Computed values

Si2N2O in Cmc21, vacancy of O next to a vacancy of Si by PBE0 (remark: v_O–v_Si(-3) may not be converged; v_Si(-3) may not be converged; v_Si can rearrange into a lower defect) -> association energy ((V_O–V_Si)³⁻ from V_O⁰ + V_Si³⁻, positive if bound) 2.57 eV
wurtzite gallium nitride, silicon–nitrogen defect pair (Si_Ga–Nᵢ) by HSE06 -> association energy (EF at the VBM, positive if bound) -0.83 eV, association energy (EF at midgap, positive if bound) 0.10 eV, association energy (EF at the CBM, positive if bound) 1.29 eV, association energy (neutral defects, positive if bound) 1.89 eV
cuprite (cuprous oxide), vacancy–vacancy defect pair (V_Cu–V_Cu) by HSE06 (remark: the host may rearrange around v_Cu(0)) -> association energy (EF at the VBM, positive if bound) 0.19 eV, association energy (neutral defects, positive if bound) 0.19 eV
alpha-quartz silica, zirconium–vacancy defect pair (Zr_Si–V_Si) by HSE06 (remark: Zr_Si–v_Si(-2) can rearrange into a lower defect; Zr_Si–v_Si(-2) may not be converged; Zr_Si–v_Si can rearrange into a lower defect; the host may rearrange around v_Si(-2)) -> association energy ((Zr_Si–V_Si)²⁻ from Zr_Si⁰ + V_Si²⁻, positive if bound) 2.54 eV
monoclinic zirconia in P2₁/c, No. 14, magnesium–strontium defect pair (Mg_Zr–Sr_Zr) by PBE0 -> association energy ((Mg_Zr–Sr_Zr)⁴⁻ from Mg_Zr²⁻ + Sr_Zr²⁻, positive if bound) -0.51 eV
bixbyite indium oxide, silicon–fluorine defect pair (Si_In–Fᵢ) by HSE06 (remark: the host may rearrange around Si_In–F_i(+1); Si_In–F_i can rearrange into a lower defect; F_i can rearrange into a lower defect) -> association energy (EF at midgap, positive if bound) 0.74 eV
IGZO in P2/m, No. 10, fluorine–nitrogen defect pair (F_O–N_O), ordered alloy by PBE0 (remark: F_O–N_O(+4) may not be converged; the host may rearrange around N_O(+3); N_O(+3) may not be converged) -> association energy ((F_O–N_O)⁴⁺ from F_O¹⁺ + N_O³⁺, positive if bound) -1.51 eV
diamond cubic Si in Fd-3m, Au on Si's site next to interstitial Li by HSE06 -> association energy (EF at the VBM, positive if bound) 0.11 eV, association energy (EF at midgap, positive if bound) 0.60 eV, association energy (EF at the CBM, positive if bound) 1.16 eV, association energy (neutral defects, positive if bound) 1.18 eV